Simulation summary

ScZrW₄ (F-43m) by r2SCAN meta-GGA -> average DOS within approximately ±0.2 eV of the Fermi level 0.663 states/eV per atom, directionally averaged bare plasma frequency 3.925 eV, (ρλ)_avg over directions 16.64 10⁻¹⁶ Ω m²
CdTi₂Mo (P4/mmm) by DFT-LDA -> average DOS within approximately ±0.2 eV of the Fermi level 0.892 states/eV per atom, average v_F 3.170 10⁵ m/s